{"formula": "Si(100)-(2×1), with one OH and one H on each dimer, and every OH on the same side of the row, after replacing 2.5 OH per nm² by Cl", "case": "1.18 nm² cell", "xc": "RPBE//r²SCAN+rVV10", "remark": "r2SCAN+rVV10 missed its lab check on level shifts", "shift of the vacuum level from the unmodified surface (against the potential deep in the slab) [eV]": 0.74}
{"formula": "bare a-InGaZnO4 surface", "case": "surface O atom (bonded to Ga, and to Zr of the adsorbate; 0.3 Å above the adsorbate-free surface's top heavy atom) beside reacted ZrCp(NMe2)3 (split into C9H17N2Zr (on O and Zn) and C2H6N (on Ga)), adsorbate coverage of 0.86 per nm²", "xc": "HSE06 ΔSCF on r²SCAN+rVV10 geometries", "remark": "its lab check passed, but had no case like this; one small patch, and a learned potential made the glass; other products may be lower", "core-level O 1s binding energy (from the vacuum level of the adsorbate-free surface, calibrated to one measured line) [eV]": 536.46, "core-level O 1s binding-energy shift (relative to the substrate's own line) [eV]": 0.41}
{"formula": "ordered inverse spinel SnZn2O4", "sg": "P4_122", "case": "substitutional La on the Zn site, substitutional on Wyckoff letter c (multiplicity 4), oxygen coordination number 4, mean neighbour distance 1.99 Å", "xc": "HSE06 + a hydrogenic model with r²SCAN's band mass", "remark": "less sure for a partly filled d or f shell; the host's gap may be too narrow; this method missed its lab check", "transition level above valence band (+1/0) [eV]": 3.30, "transition level below conduction band (+1/0) [eV]": 0.03}
{"formula": "alpha-cristobalite SiO2 (101) surface, single silanol coverage 4.9 /nm²", "case": "reaction O-H* + SiMe(OMe)3 → O-SiMe(OMe)2* + MeOH (first ligand exchange), surface cell area 1.63 nm²", "xc": "rev-vdW-DF2//r²SCAN+rVV10", "remark": "r2SCAN+rVV10 missed its lab check on barriers; a higher saddle may lie on the way", "activation barrier (from the adsorbed state) [eV]": 1.11, "transition-state energy (relative to the separated reactants) [eV]": 0.14, "reverse barrier (from the adsorbed products) [eV]": 1.09}
{"formula": "GaAs", "case": "substitutional C on the Ga site", "xc": "DD-RSH-CAM", "distance from the C atom to its nearest neighbour, As (charge +1) [Å]": 2.11, "displacement of the C atom from the lattice site (charge +1) [Å]": 0.04, "distance from the C atom to its nearest neighbour, As (charge 0) [Å]": 2.12, "displacement of the C atom from the lattice site (charge 0) [Å]": 0.02, "distance from the C atom to its nearest neighbour, As (charge -1) [Å]": 2.13, "displacement of the C atom from the lattice site (charge -1) [Å]": 0.05}
{"formula": "fluorinated monoclinic HfO2(-111), with 18.3 F per nm²", "case": "band of the Hf-F stretch of F bonded to three Hf (mixed with the skeletal bend at Hf bonded to five F and four O; skeletal bend at Hf bonded to four F and three O; 5 modes per cell), 1.3 nm² supercell", "xc": "PBEsol", "remark": "not checked against measurements; less sure, as it couples to atoms that were held; rough, from few k-points", "infrared intensity (per cell, summed over both in-plane directions) [km/mol]": 140}
{"formula": "Ru(0001) (clean surface)", "case": "F atom (bonded to C; F-C 1.34 Å; one of 3 alike) of intact adsorbed hexafluoroacetylacetone (enol), adsorbate coverage of 0.99 per nm²", "xc": "r²SCAN on r²SCAN+rVV10 geometries", "Bader charge of F (ground state) [e]": -0.68, "Bader charge of F (with the core hole, counting its charge) [e]": 0.03, "adsorbate's gain of Bader electrons with the core hole (which overstates the charge transfer)": 0.47, "range of the initial-state F 1s shifts over the like atoms (highest less lowest) [eV]": 0.32}
{"formula": "amorphous Al2O3 with 7.2 OH/nm²", "case": "reaction [C5H7O2]* + AlMe2(OiPr) → Me* + [C5H7O2]AlMe(OiPr)* (AlMe2(OiPr) = isopropoxodimethylaluminium) at a full inhibitor layer of acetylacetone (enol) (bound by Hacac + OH* → C5H7O2* + H2O; 3.6 per nm²), 1.11 nm² surface unit cell", "xc": "r²SCAN+rVV10", "remark": "an unconfirmed saddle; one patch of a glass that a learned potential made; the slab has a lower form", "Bader charge of the reacting O atom at the transition state [e]": -1.40, "Bader charge of the reacting C atom at the transition state [e]": -0.81}
{"formula": "CoCl2 on Co(0001)", "xc": "detailed balance with unit sticking on r²SCAN+rVV10//rev-vdW-DF2", "remark": "the same calculation in rev-vdW-DF2 missed its lab check on binding energies", "log10 of the desorption rate constant in s⁻¹ (200 °C)": -15.4, "log10 of the desorption rate constant in s⁻¹ (300 °C)": -9.8, "log10 of the desorption rate constant in s⁻¹ (400 °C)": -5.9}
{"formula": "asymmetric 26.5° grain boundary (7 -12 4)/(-13 -6 2) (Σ19) in CsCl-type RuAl", "xc": "r2SCAN", "remark": "not checked against measurements", "grain boundary energy [J/m²]": 1.31}
{"formula": "bare Mo(110)", "case": "reaction Mo(PhEt)2 → Mo(PhEt)* + PhEt* (Mo(PhEt)2 = bis(ethylbenzene)molybdenum) at a full inhibitor layer of butylphosphonic acid (bound by BuPO3H2 → PC4H10O3* + ½ H2; 5.9 per nm²), 1.54 nm² cell, gas at 10 Pa", "xc": "transition-state theory on optB88-vdW//r²SCAN+rVV10", "remark": "not checked against measurements; a structure isn't fully relaxed; a surface atom is drawn up, over an unknown barrier; from a constrained structure, not a true saddle; its electronic state is in doubt; with estimated vibrations", "log10 of the rate constant of the reaction from the adsorbed state in s⁻¹ (250 °C)": -69.7}
{"formula": "Ag", "case": "Zn at a substitutional site", "xc": "PBEsol", "remark": "this method missed its lab check", "relaxation volume [Å³]": -2.4, "slope of the formation energy with tensile biaxial strain in the (111) plane [meV/%]": 20, "slope of the formation energy with tensile strain under uniaxial stress along [100] [meV/%]": 3}
{"formula": "bare (0001) face of beta-Si3N4", "case": "C atom (in C3H8Si; bonded to 2 H and Si, and to Si of the surface) of reacted SiMe3Cl (split into C3H8Si (on N and Si), H (on N) and Cl (on Si)), adsorbate coverage of 0.67 per nm²", "xc": "r²SCAN on r²SCAN+rVV10 geometries", "remark": "the surface is metastable, as it has a lower form; other products may be lower", "Bader charge of C (ground state) [e]": -1.45, "Bader charge of C (with the core hole, counting its charge) [e]": -1.72, "adsorbate's gain of Bader electrons with the core hole (which overstates the charge transfer)": 0.25}
{"formula": "S on the Al sublattice at the Σ9 (221)[1-10] symmetric tilt GB of CsCl-ordered NiAl", "case": "Al substitutional site, 2.3 Å off the boundary plane, 1 solute/0.74 nm²", "xc": "r2SCAN", "remark": "not checked against measurements", "segregation energy from a substitutional site in bulk NiAl (negative if bound) [eV]": -1.33}
{"formula": "ion-pair process e⁻ + TaCl4(NSi2H6)(g) → TaCl4⁻(g) + NSi2H6⁺(g, rearranged) + e⁻", "xc": "PBE0-D3(BJ)//ωB97X-D3(BJ)", "remark": "not checked against measurements; a ground state's spin is unsure", "thermochemical threshold energy at 0 K [eV]": 7.91}
{"formula": "an O vacancy near the interface of SiO2 on the polar faces of 4H-SiC", "case": "3.1 Å into the amorphous SiO2 from interface 1, the Si face, (0001), of 4H-SiC against SiO2, total charge 0, reaction: Si-Si + H2O → Si-OH + H-Si", "xc": "RPBE + transition-state theory with a kT/h prefactor", "remark": "one path at one site in one model; a route with other bond changes is lower; more than one step, with one saddle converged; not checked against measurements", "log10 of the zero-point-corrected forward rate per second (at 125 °C)": -25.1, "log10 of the zero-point-corrected forward rate per second (at 400 °C)": -9.3, "log10 of the zero-point-corrected reverse rate per second (at 125 °C)": -33.4, "log10 of the zero-point-corrected reverse rate per second (at 400 °C)": -14.3}
{"formula": "vacancy–adatom pair (V_Mo with an adjacent H adatom) in isolated single-layer 2H-MoTe2", "xc": "HSE06", "remark": "the same atoms are lower as another defect; such sites, shapes and spins missed their lab check", "Bader charge of the H atom (charge +1) [e]": -0.23, "distance from the H atom to its nearest neighbour, Te (charge 0) [Å]": 1.69, "height of the H atom above the sheet's outer atomic plane (charge 0) [Å]": 1.29, "Bader charge of the H atom (charge 0) [e]": -0.24, "distance from the H atom to its nearest neighbour, Te (charge -1) [Å]": 1.69, "height of the H atom above the sheet's outer atomic plane (charge -1) [Å]": 1.30}
{"formula": "gas-phase RhI(CO)3 fragmentation yielding RhI(CO)2 and CO", "xc": "PBE0-D3(BJ)//ωB97X-D3(BJ)", "remark": "not checked against measurements", "bond dissociation energy at 0 K [eV]": 1.52}
{"formula": "GaP", "case": "interstitial P, charge 0, spin 1/2, about Cs symmetry, nucleus: P with 1 P at 2.10 Å and 3 Ga at 2.31 to 2.41 Å, 2.1 Å from the atom with the most spin", "xc": "PBEsol on HSE06 geometries", "remark": "the isotropic part lacks core polarization; in a test radical the isotropic part was over 25% off the all-electron value", "isotropic ³¹P hyperfine coupling a [MHz]": 13.2, "axial ³¹P hyperfine coupling b (A∥ = a + 2b) [MHz]": 49.3}
{"formula": "dissociation of adsorbed CH3NC(CH3)(O)NCH3 into adsorbed N,N'-dimethylacetamidinate and O on Cu(111)", "case": "Me-amd: N,N'-dimethylacetamidinate", "xc": "harmonic transition-state theory on optB88-vdW//rev-vdW-DF2", "remark": "the same calculation in rev-vdW-DF2 missed its lab check on barriers", "log10 of the forward rate constant in s⁻¹ (200 °C)": 11.4, "log10 of the forward rate constant in s⁻¹ (300 °C)": 11.7, "log10 of the forward rate constant in s⁻¹ (400 °C)": 11.9, "log10 of the backward rate constant in s⁻¹ (300 °C, per site at unit coverages)": -0.6}
{"formula": "Al in place of one Ti atom in the top plane of the Si/Ti-terminated C54-TiSi2(131) surface", "case": "c > b > a cell setting", "xc": "BEEF-vdW on rescaled rev-vdW-DF2 geometries", "remark": "the same calculation in rev-vdW-DF2 missed its lab check on pure metals", "substitution energy (Al taken from solid Al, Ti returned to solid Ti) [eV]": 0.90, "segregation energy (from the like site 4.6 Å deep, negative if this site is favored) [eV]": -1.76}
{"formula": "alpha-Ga2O3", "sg": "R-3c", "case": "C on O's site, charge +4, C relaxed off the site, like an interstitial beside a vacancy, no free-carrier scattering, 1e20 defects/cm³, averaged over directions", "xc": "PBEsol (partly with r²SCAN force constants) + T-matrix and Boltzmann transport", "remark": "the same calculation in r2SCAN missed its lab check on dopants that give free carriers", "lattice thermal conductivity at 300 K (with only the defect's mass change) [W/(m K)]": 15.2}
{"formula": "porous organosilicate glass (SiCOH) with two methyl groups to three Si (modelled as Si27C18O45H54)", "case": "reaction Si-O + H2O → Si-OH + H-O of one molecule with one Si-O bond, at one 1.63 Å bond picked for a low product, with the attacked Si bonded to 3 O and 1 C, and the leaving O to 2 Si at an angle of 160° to the bond", "xc": "PBE0-D3(BJ) on r²SCAN+rVV10 geometries", "remark": "the glass is a bond-switching model", "calculated gap of the cell at Γ (before the molecule comes) [eV]": 7.82, "calculated gap of the cell at Γ (with the molecule beside it, before it reacts) [eV]": 7.84, "calculated gap of the cell at Γ (at the transition state) [eV]": 7.29, "calculated gap of the cell at Γ (in the product) [eV]": 7.78}